Formula; Symmetry; System; Theory; Energy of the first inflection in the sulfur K-edge XANES in the full core-hole (FCH) approximation [eV]; Energy of the first absorption maximum at the sulfur K edge in the full-core-hole (FCH) approximation [eV]; X-ray absorption cross section at the first maximum of the sulfur K edge in the full-core-hole approximation [Mb]; Photon energy of the most intense S 1s NEXAFS resonance with a full core hole [eV]
SF7B; Pnma, #62; element: S, hole: whole; r2SCAN, with a whole hole; 2477.5; 2478.0; 1.380; 2478.0